| Formula | Case | Functional | Remark | Result |
|---|---|---|---|---|
| NH2/NH-terminated β-Si3N4(10-10) (4.5 NH2/nm², 4.5 NH/nm²) | etch step (*N)3Si(NH2) + HF(g) → (*N)2SiF(NH2) + *NH (HF breaking the Si-N back bond, with a neighbouring group of the surface as the proton's relay), 1.32 nm² cell | r2SCAN+rVV10 | - | E_HOMO (slab, before reaction, vs. vacuum) -4.84 eV; energy of the lowest unoccupied state of the initial slab, referenced to vacuum -0.72 eV; shift in the cell's outward dipole moment in the adsorbed-product state, referenced to the surface before the step 0.06 e Å |
| SiOCH, modeled as methylated amorphous SiO2 with 2.8 Si-CH3 and 1.4 OH per nm² | full inhibitor layer of butylamine (bound by BuNH2 + OH* → C4H10N* + H2O), 1.45 nm² cell, 0.7 molecules per nm² | r2SCAN+rVV10 | another form might fill its gaps; one patch of a glass that a learned potential made; the slab may have a lower form; this layer may not form | slab highest occupied molecular orbital (HOMO) energy, E − E_vac -5.89 eV; slab CBM position on the absolute (vacuum) energy scale -1.20 eV |
| bare Si(111), with adatoms and rest atoms (2×2) | 1.53 nm² cell | r2SCAN+rVV10 | - | Ev of the slab relative to E_vac -5.07 eV; vacuum-aligned CBM energy of the slab -4.35 eV |